Simulation summary

A (11$\bar{2}$0)-oriented surface of trigonal ordered In$_{0.5}$Ga$_{0.5}$P$_{0.5}$As$_{0.5}$ (P3m1) (4.1-Å-thick slab) was studied in PBE, where its ionisation energy equals 5.5 eV.
A sheet of InGaSe2 (R3m) (1 layer) was studied in optB88-vdW (remark: doubtful), where its ionisation energy equals 6.2 eV.
A (0001) film of Al2O3 (about 13 Å thick, with Sc for the outermost Al) was studied in PBEsol, where its ionisation energy equals 2.9 eV.
Within PBEsol+U, a (100)-oriented surface of orthorhombic AsZn (Pbca) (8.6-Å-thick slab) is found to have an ionisation energy of 5.1 eV.